{"compound": "clean, flat (001) facet of MnP-structured IrSi with Si termination", "system": "cut leaving the top layer 0.89 Å over a (Ir) layer, smallest surface repeat unit", "method": "r2SCAN meta-GGA", "remark": "not checked against measurements", "electron band-switching probability on reflection": 0.20}
{"compound": "hcp Ru(10-11) with a flat, clean surface", "system": "cut with its top layer 0.34 Å above the next, primitive surface cell", "method": "r2SCAN meta-GGA", "remark": "not checked against measurements", "electron band-switching probability on reflection": 0.51}
{"compound": "bare FeB-type TiSi(010) with an atomically flat surface", "system": "(1×1) surface cell", "method": "r2SCAN meta-GGA", "remark": "not checked against measurements", "electron band-switching probability on reflection": 0.28}
{"compound": "flat, adsorbate-free Si-terminated (10-11) surface of C40-TaSi2", "system": "cut leaving the top layer 0.67 Å over a (Si) layer, smallest surface repeat unit", "method": "r2SCAN meta-GGA", "remark": "not checked against measurements; a lower electronic state was found but not used", "electron band-switching probability on reflection": 0.19}